Calculated properties

InAlO3 (P63/mmc), +1% biaxial strain in the (0001) plane / PBE+D3(BJ) / computed band gap 2.29 eV
As2IS4Sc (P4/mmm) / PBEsol / computed band gap 0.00 eV
AlTa (C2/m) / PBEsol / atomic volume 16.6 Å³ per atom
palladosilicide (Pd2Si) / PBEsol / lowest zone-centre optic mode frequency (negative when imaginary) 49.20 cm-1
Hf2Se6Zr (P-3m1), +1.6% (0001) biaxial strain / HSE06@PBE / computed band gap 1.04 eV
AlLiP3V (Ama2) / PBEsol / a 4.757 Å / b-axis lattice constant 7.019 Å / c 13.08 Å / ρ_calc 2.703 g cm⁻³ / average nearest-neighbor distance ⟨dNN⟩ 2.326 Å
N8Nb4Ta3Zr (P3m1), under an applied pressure of 6 GPa / PBE / N(E) within ~0.4 eV of EF 0.232 states/eV per atom
C6Si5Ti (P31m) / PBE / computed min. direct gap 1.849 eV
HfO6Zr2 (C2), uniaxially strained by +2.4% along [100] / GLLB-SC / average electron effective mass 0.68 m_e
Co3C (Pnma), -2.4% uniaxial strain along [100] / MACE-MPA-0 (machine-learned potential) / atomic volume 8.8 Å³ per atom
CdS2Te2Zn3 (P-4m2), +1.6% biaxial strain in (001), no Poisson relaxation / HSE06@PBE / computed min. direct gap 1.508 eV
IrPdPt2Si4 (Pm), -1.5% strain along the [010] axis, no transverse cell relaxation / PBEsol / average nearest-neighbor distance ⟨dNN⟩ 2.402 Å / minimum first-shell coordination distance d_min of Pd 2.395 Å / maximum distance from Pd to its first-shell neighbors 2.893 Å